Calculated properties

At the rev-vdW-DF2 level, W(CH3)3(CH)* on W(110) (remark: this method missed its lab check) shows a formation energy relative to W(s), CH4(g) and H2(g) of 1.73 eV. According to HSE06 (relaxed in HSE06), one N atom replacing one O atom in a-InGaZnO4 (O site with d(O–Ga) = 1.83 Å and d(O–Zn) = 1.93, 1.96 Å in the defect-free cell, εF at CBM, μ = ½E(N2) and ½E(O2)) (remark: a learned potential made the glass; not checked against measurements, and a related check on crystals missed; one site in one model) has an E_f (q = 0) of 4.34 eV and an E_f (q = -1) of 3.66 eV. At the rev-vdW-DF2 level, Ir(CO)2 adsorbed on Ir(111) (remark: this method missed its lab check) shows a formation energy referenced to solid Ir and gas-phase CH4, H2O and H2 of 2.91 eV. At the optB88-vdW//rev-vdW-DF2 level, SiCl2OH surface species on a Mo3Si(110) slab with silicon termination (remark: the same calculation in rev-vdW-DF2 missed its lab check) shows an E_f (vs. H2O(g), SiH4(g), HCl(g), H2(g)) of -3.83 eV. At the optB88-vdW//rev-vdW-DF2 level, Mo(NH2)(HF)F5 adsorbed on Mo/N-terminated β-Mo2N(001) (remark: the same calculation in rev-vdW-DF2 missed its lab check; some starts fell apart, so it may be short-lived) shows a formation energy referenced to solid Mo and gas-phase HF, NH3 and H2 of -6.37 eV. According to r²SCAN, Cl_O in amorphous In-Ga oxide (In:Ga = 2:1) (site: O, original bonds: In 2.08/2.14/2.15/2.40 Å, Fermi level: CBM, reference states: ½Cl2 and ½O2) (remark: a learned potential made the glass; not checked against measurements; one site in one model; includes a lasting rearrangement of the glass) has an E_f (q = -1) of 4.03 eV. According to optB88-vdW//rev-vdW-DF2, CH3O on Br-precovered Mo(110) (5.3 Br/nm²) (supercell area of 1.12 nm²) (remark: the same calculation in rev-vdW-DF2 missed its lab check on clean surfaces; the layer rearranges into a higher form than its reference, and a lower one may exist) has a formation energy referenced to gas-phase CH4, H2O and H2 of -0.30 eV and a weakening of adsorption relative to the clean surface (positive if weaker) of 0.33 eV. At the r²SCAN level, F_O in amorphous Ga-Zn oxide (Ga:Zn = 1:5) (site: O, original bonds: Zn 1.82/2.05/2.12/2.18 Å, Fermi level: CBM, reference states: ½F2 and ½O2) (remark: a learned potential made the glass; not checked against measurements; one site in one model; in a larger cell the conduction band may take its electrons) shows an E_f (q = -1) of -0.14 eV. According to r²SCAN, N on O's site in amorphous Ga-Zn oxide (Ga:Zn = 2:1) (at an O site originally bonded to Ga at 1.84 Å, Ga at 1.86 Å, Ga at 1.89 Å, Fermi level at the conduction band minimum, against ½N2 and ½O2) (remark: a learned potential made the glass; not checked against measurements, and a related check on crystals missed; one site in one model) has an E_f (q = +1) of 5.93 eV and an E_f (q = -1) of 3.69 eV. At the rev-vdW-DF2 level, CH3C(O)CHC(CH2)O adsorbed on Si-terminated MnP-type RhSi(011) (axes b < a < c) (remark: this method missed its lab check) shows a formation energy referenced to gas-phase CH4, H2O and H2 of 3.72 eV. At the DD-PBE0 level, nitrogen substituting for oxygen in amorphous indium gallium zinc oxide (In:Ga:Zn = 5:1:3) (Fermi level at Ec, reference states 1/2 N2 and 1/2 O2, first shell of the O site before defect formation: Zn 1.99 Å, In 2.08 Å, Zn 2.12 Å, In 2.19 Å) (remark: a learned potential made the glass; not checked against measurements, and a related check on crystals missed; a single hole may be bound too weakly; one site in one model; may include the glass's own relaxation) shows an E_f (q = 0) of 4.57 eV. According to rev-vdW-DF2, CH3C(C)C(C)CH3* on Ru(0001) (remark: this method missed its lab check) has a formation energy ΔEf with respect to gaseous CH4 and H2 of 4.16 eV. At the DD-PBE0 level, an interstitial N2 molecule in amorphous In-Ga oxide (In:Ga = 3:1) (at a site beside a void where it rests at charge 0 as an N2 molecule, with N bonded to In at 2.60 Å, and N bonded to In at 2.49 Å, Fermi level at the conduction band minimum, against N2 gas) (remark: a learned potential made the glass; not checked against measurements; without dispersion; one site in one model) shows an E_f (q = 0) of 2.06 eV. According to HSE, interstitial hydrogen in amorphous gallium zinc oxide (Ga:Zn = 5:1) (mean over 9 sites with 2 Ga around the site, Fermi level at the conduction band minimum, against ½H2) (remark: a learned potential made the glass; not checked against measurements) has a formation energy in charge state -1 (hydride configurations only for charge -1) of 0.59 eV. At the r2SCAN+rVV10//rev-vdW-DF2 level, CH3NCH adsorbed on Si/Ti-terminated C54-TiSi2(131) (axes a < b < c) (remark: the same calculation in rev-vdW-DF2 missed its lab check) shows a formation energy referenced to gas-phase CH4, NH3 and H2 of 1.50 eV. At the optB88-vdW//rev-vdW-DF2 level, BF* on Rh(111) (remark: the same calculation in rev-vdW-DF2 missed its lab check) shows a formation energy referenced to gas-phase BH3, HF and H2 of -3.12 eV. According to optB88-vdW//rev-vdW-DF2, N(CH3)2 adsorbed on the Si-terminated (10-11) surface of hexagonal MoSi2 (remark: the same calculation in rev-vdW-DF2 missed its lab check) has a formation energy referenced to gas-phase CH4, NH3 and H2 of 0.78 eV. According to optB88-vdW//rev-vdW-DF2, OH adsorbed on an aluminum-terminated RuAl(100) slab precovered with 20.5 oxygen atoms per nm² (supercell area of 1.07 nm²) (remark: the same calculation in rev-vdW-DF2 missed its lab check on clean surfaces; the surface itself rearranges; the layer rearranges into a higher form than its reference, and a lower one may exist; an adsorbed state may be short-lived; the layer has a lower arrangement that the search missed; may include a further rebuilding of the surface) has a formation energy ΔEf with respect to gaseous H2O and H2 of -2.74 eV and a weakening of adsorption relative to the clean surface (positive if weaker) of -1.27 eV. According to rev-vdW-DF2, hfac adsorbed on Cu(111) (hfac: hexafluoroacetylacetonate) (remark: this method missed its lab check) has an E_f (vs. H2O(g), CH4(g), HF(g), H2(g)) of 9.38 eV. According to HSE06 (relaxed in HSE06), one added water molecule (whole or as two hydroxyls) in amorphous In-Ga oxide (In:Ga = 1:2) (at a site beside a void where it rests at charge 0 as two hydroxyls, with O bonded to Ga at 1.85 Å, Ga at 2.02 Å, and O bonded to Ga at 1.84 Å, Ga at 1.87 Å, Fermi level at the conduction band minimum, against water vapour) (remark: a learned potential made the glass; not checked against measurements, and a related check on crystals missed; without dispersion; one site in one model) has an E_f (q = 0) of -1.55 eV. At the RPBE on r2SCAN geometries level, a vacancy of Ru in amorphous Ru37Ta37N26 (mean over sites) (remark: not checked against measurements; a learned potential made the glass; only 2 sites gave a value; sites were chosen for an easy hop of the host's atom) shows a vacancy formation energy with μ_Ru = E_bulk(Ru) of 0.95 eV. At the DD-PBE0 level, F on O's site in amorphous In-Zn oxide (In:Zn = 2:1) (mean over sites, Fermi level at the conduction band minimum, against ½F2 and ½O2) (remark: a learned potential made the glass; not checked against measurements; only 8 of 16 sites gave a value; the sites that gave a value needn't be typical; some sites trap no further electrons; some of its traps are shallow in r2SCAN, and may ionise in a larger cell) shows an E_f (q = -1) of 0.38 eV. At the optB88-vdW//rev-vdW-DF2 level, SiHI2 adsorbed on Si-terminated CoSi2(111) precovered with 4.0 (Cp) per nm² (supercell area of 1.49 nm²) (remark: the same calculation in rev-vdW-DF2 missed its lab check on clean surfaces; the layer rearranges into a higher form than its reference, and a lower one may exist) shows a formation energy referenced to gas-phase HI, SiH4 and H2 of -1.22 eV. According to optB88-vdW//rev-vdW-DF2, TiNF adsorbed on the N/Ti termination of TiN(100) (remark: the same calculation in rev-vdW-DF2 missed its lab check) has a formation energy referenced to solid Ti and gas-phase HF, NH3 and H2 of -1.89 eV. At the HSE level, interstitial O near the interface of amorphous SiO2 on amorphous InGaZnO4 (0.4 Å into the amorphous InGaZnO4 from interface 2, bonded to 1 O + 1 Si at charge +1, bonded to 1 Si + 1 Zn at charge -2, Fermi level at the VBM of amorphous InGaZnO4, against O2 molecules) (remark: one site in one model; the defect moves or rebonds away from this site; not converged with the cell's size; not checked against measurements) shows an E_f (q = -2) of 4.69 eV. According to optB88-vdW//rev-vdW-DF2, CFO* on Co(0001) (remark: the same calculation in rev-vdW-DF2 missed its lab check) has an E_f (vs. H2O(g), CH4(g), HF(g), H2(g)) of 1.69 eV. According to DD-PBE0, interstitial O in amorphous In-Ga-Zn-O with an In:Ga:Zn atomic ratio of 1:3:6 (at a site where it rests at charge 0 as a peroxide ion, with O bonded to Zn at 1.97 Å, In at 2.19 Å, and O bonded to Ga at 1.86 Å, Zn at 2.13 Å, Zn at 2.23 Å, Fermi level at the conduction band minimum, against ½O2) (remark: a learned potential made the glass; not checked against measurements, and a related check on crystals missed; one site in one model) has an E_f (q = 0) of 0.35 eV and an E_f (q = -2) of -3.06 eV. At the rev-vdW-DF2 level, SiC adsorbed on the Co/Si termination of CoSi(100) (remark: this method missed its lab check) shows a formation energy referenced to gas-phase CH4, SiH4 and H2 of 1.62 eV. According to RPBE//rev-vdW-DF2, Ta(CO) on N-terminated ε-TaN(10-11) (remark: the same calculation in rev-vdW-DF2 missed its lab check) has a formation energy referenced to solid Ta and gas-phase CH4, H2O and H2 of 2.13 eV. At the rev-vdW-DF2 level, Ti(C2H5)F3 adsorbed on Al-terminated γ-TiAl(110) (remark: this method missed its lab check) shows a formation energy referenced to solid Ti and gas-phase CH4, HF and H2 of -5.28 eV. At the r²SCAN level, interstitial O in amorphous In-Ga-Zn-O with an In:Ga:Zn atomic ratio of 2:1:3 (at a site where it rests at charge 0 as a peroxide ion, with O bonded to In at 2.15 Å, In at 2.27 Å, and O bonded to Zn at 1.93 Å, Zn at 2.07 Å, Fermi level at the conduction band minimum, against ½O2) (remark: a learned potential made the glass; not checked against measurements, and a related check on crystals missed; a single hole may be bound too weakly; one site in one model) shows an E_f (q = -1) of 0.19 eV. According to HSE, interstitial Cl in amorphous In-Ga-Zn-O with an In:Ga:Zn atomic ratio of 4:2:3 (at a site where it rests at charge -1 as a chloride ion, with Cl bonded to Zn at 2.62 Å, In at 2.67 Å, Zn at 2.76 Å, In at 2.81 Å, In at 2.97 Å, Fermi level at the conduction band minimum, against ½Cl2) (remark: a learned potential made the glass; not checked against measurements; one site in one model) has an E_f (q = -1) of -1.24 eV.